{"compound": "CrMn2B6", "space_group": "No. 71", "method": "r²SCAN", "remark": "metallic, and in good metals electrons carry most of the heat", "Pugh's ductility index (B/G)": 1.34, "longitudinal wave velocity [km/s]": 10.7, "shear-wave speed c_s [km/s]": 6.57, "average elastic wave velocity v_m [km/s]": 7.25, "Debye characteristic temperature [K]": 1111, "κ_ph,min [W/m-K]": 3.5}